Simulation summary

With HSE06, we obtain for a sheet of ScBiSe2Te a calculated electronic band gap of 2.02 eV.
Calculations on In2GaAlSb2As2 (space group P-4m2) (4 + 4 superlattice) with RPBE (remark: doubtful: the gap is so narrow that the bands may be crossed or inverted) yield a calculated electronic band gap of 0.08 eV.
With HSE06@PBE, we obtain for a sheet of Sb2SeTe2 (two layers, parallel, Se over Te) a calculated electronic band gap of 0.67 eV.
With GW (G₀W₀@PBEsol), we obtain for Ga2AlBP4 (space group Pm) a calculated electronic band gap of 1.38 eV.
With HSE06@PBE, we obtain for a two-dimensional structure of ordered In0.5Ga0.5Te (bilayer, 180° twist, Te on top of In) a calculated electronic band gap of 1.27 eV.
Calculations on a two-dimensional structure of nickel bromide (parallel bilayer, Br-on-Ni stacking) with PBE yield a calculated electronic band gap of 0.72 eV.
With LDA+U, we obtain for a two-dimensional structure of cobalt dioxide (bilayer, 0° twist, O over deeper-lying O) a calculated electronic band gap of 0.81 eV.
With GW (G₀W₀@PBE), we obtain for ordered Sn0.5Ge0.5O2 (space group Cmmm) (m/n superlattice, m = 1, n = 1) a calculated electronic band gap of 2.70 eV.
With rVV10, we obtain for a two-dimensional structure of Bi2Te2S (two monolayers in the same orientation, tellurium above tellurium) a calculated electronic band gap of 0.73 eV.
With revPBE, we obtain for HgPbO3 (space group R-3c) a calculated electronic band gap of 0.00 eV.
Calculations on Sr2CuO2Br (space group R-3m) with PBE+D3(BJ) yield a calculated electronic band gap of 2.56 eV.
Calculations on Ga3P2As (space group P-4m2) with r2SCAN yield a calculated electronic band gap of 1.65 eV.